Crystal & Symmetry & System & Functional & Remark & Result \\
\hline
dissociation of adsorbed SiFI3 into SiFI2* and I* on Si-terminated Mo3Si(110) & - & - & optB88-vdW//rev-vdW-DF2 & not checked against measurements & reaction energy (each species adsorbed separately) -0.53 eV \\
amorphous Si$_3$N$_4$ with 4.3 × 10¹⁴ F/cm² and 4.3 × 10¹⁴ NH/cm² & - & butanethiol adsorbed, supercell area of 1.16 nm² & HSE06-D3(BJ)//r2SCAN+rVV10 & not checked against measurements; one patch of a glass that a learned potential made; the slab has a lower form & molecular adsorption energy (negative if bound) -0.80 eV \\
SiHClBr⁻ + Cl dissociation channel of isolated SiHCl$_2$Br⁻ & - & - & ωB97M-V//ωB97X-D3(BJ) & not checked against measurements & dissociation energy at 0 K 2.83 eV \\
gas-phase dissociation MeSH⁺ → CH3 + SH⁺ & - & parent molecule: methanethiol & ωB97M-V//ωB97X-D3(BJ) & not checked against measurements & dissociation energy at 0 K 4.22 eV \\
MoO$_2$Br on Mo(321) & - & - & detailed balance with unit sticking on r2SCAN+rVV10//rev-vdW-DF2 & the same calculation in rev-vdW-DF2 missed its lab check on binding energies; some starts fell apart, so it may be short-lived & log10 of the desorption rate constant in s⁻¹ (200 °C) -57.9; log10 of the desorption rate constant in s⁻¹ (300 °C) -44.6; log10 of the desorption rate constant in s⁻¹ (400 °C) -35.2 \\
Si$_{22}$C$_{22}$O$_{33}$H$_{66}$ model of organosilicate glass (SiCOH) with a methyl-to-silicon ratio of 1 & - & reaction Si-O + HCl → Si-Cl + H-O of one molecule with one Si-O bond, at one 1.64 Å bond picked for a low transition state, with the attacked Si bonded to O at 1.61, O at 1.64, O at 1.64 and C at 1.84 Å, and the leaving O to 2 Si at an angle of 127° to the bond & r2SCAN+rVV10 & barely checked against measurements; the glass is a bond-switching model; probably about 0.2 eV too low, to judge by coupled cluster on molecules & transition-state energy (relative to the free gas and the empty glass) 0.92 eV; activation barrier (from the molecule's lowest state beside the bond) 1.41 eV \\
gas-phase ion-pair formation e⁻ + ScMe2(OH) → ScMe(OH)⁺ + CH3⁻ + e⁻ & - & - & PBE0-D3(BJ)//ωB97X-D3(BJ) & not checked against measurements & thermochemical threshold energy at 0 K 8.90 eV \\
8-formula-unit perovskite CaTiO$_3$ cell containing 1 Al in place of Ti and 1 H on interstitial sites & - & lowest-energy configuration found, zero stress, space group P1 & r2SCAN+rVV10 & not checked against measurements & share of O in the valence band edge 0.94; share of Ti in the conduction band edge 0.95 \\
ferroelectric t-BaTiO$_3$(001) (P4mm) between (001)-oriented vanadium plates with no voltage across them & - & thickness 17 cation planes, terminated by TiO$_2$, body-centered cubic vanadium strained to match the ferroelectric, abrupt junctions, single-domain state & r2SCAN+rVV10 & this method missed its lab check; the electrode is strained by up to 5.9%; carriers spilled into the film in r2SCAN+rVV10, so barriers and fields reflect a pinned band edge, not the interface; includes any change in the interface's bonding & change in the electron barrier on polarization switching (pointing away from the electrode minus toward it) 0.22 eV; change in the electron barrier on polarization switching (pointing away from the electrode minus toward it, scaled to a thick film) 0.24 eV; effective screening length 0.031 Å \\
the gas-phase reaction BCl2(NMe2) → BCl(NMe2) + Cl & - & - & ωB97M-V//PBE0-D3(BJ) & not checked against measurements & bond dissociation enthalpy at 298 K 510.6 kJ/mol; Gibbs energy of reaction at 298 K and 1 bar 467 kJ/mol; Gibbs energy of reaction at 500 K and 1 bar 437 kJ/mol; Gibbs energy of reaction at 700 K and 1 bar 407 kJ/mol \\
non-crystalline In–Ga–Zn oxide with [In]:[Ga]:[Zn] = 1:1:4 & - & O atom (bonded to 3 Zn at 1.87 to 1.96 Å), quenched, defect-free, sample ID 2 & r2SCAN with semicore states & such values missed their lab check; a learned potential made the glass & quadrupole coupling C_Q of ¹⁷O 3.21 MHz \\
4H-silicon carbide & P6$_3$mc & Ni interstitial defect, chemical potentials referenced to the elemental phases & hybrid DFT (HSE06) & a lower state may be missing; a hybrid suits this metal reservoir poorly; not checked against measurements & formation energy with Fermi level in mid gap 3.55 eV; most stable charge with Fermi level in mid gap 0.00 e; formation energy with Fermi level at valence band top (charge +2) 2.45 eV; formation energy with Fermi level at valence band top (charge +1) 2.87 eV; formation energy with Fermi level at valence band top (charge 0) 3.55 eV \\